Computed values

| compound | symmetry | method | result | measured |
|---|---|---|---|---|
| InTi$_4$Hf | Cmmm, no. 65 | r²SCAN | ⟨q$_{Bader}$⟩(Hf) 0.21 e; ⟨q$_{Bader}$⟩(Ti) 0.31 e; ⟨q$_{Bader}$⟩(In) -1.45 e | - |
| bixbyite-type aluminum(III) oxide | - | r²SCAN | band-gap shift per unit pressure 40.6 meV/GPa; calculated change in band gap per unit volumetric strain -9.54 eV; calculated direct-gap volume deformation potential a$_V$ -9.19 eV; bulk modulus B 235 GPa | Al2O3 (trigonal, R-3c): bulk modulus = 253 GPa |
| Ag$_4$SiTe$_5$ | I4, no. 79 | r²SCAN+rVV10 | N(E$_F$) with SOC 0.35 per eV per atom | - |
| ScAuTe$_2$ | Amm2, no. 38 | r²SCAN+rVV10 | Re ε$_r$ at 633 nm wavelength 7.0; ε″(633 nm) 14 | - |
| CaCoBN | P4/nmm | r²SCAN | imaginary part of the interband dielectric function at 0.5 eV 51; imaginary part of the interband dielectric function at 0.75 eV 23; imaginary part of the interband dielectric function at 1 eV 10; imaginary part of the interband dielectric function at 1.25 eV 7.9; imaginary part of the interband dielectric function at 1.5 eV 7.9; imaginary part of the interband dielectric function at 2 eV 9.2 | - |
| Ir$_7$Ni | Fm$\bar{3}$m, no. 225 | r²SCAN | elastic stiffness C11 566 GPa; elastic stiffness C12 244 GPa; elastic stiffness C44 245 GPa | - |
| ordered Mg$_3$In$_{1.5}$Al$_{0.5}$ | P$\bar{3}$m1, no. 164 | r²SCAN | atomic volume 22.5 Å³ per atom | - |
| CuPt$_6$Ba$_2$Si | R$\bar{3}$m, no. 166 | r²SCAN | Pt–Si nearest-neighbor distance 2.43 Å; Pt–Cu nearest-neighbor distance 2.48 Å; Ba–Cu nearest-neighbor distance 3.08 Å | - |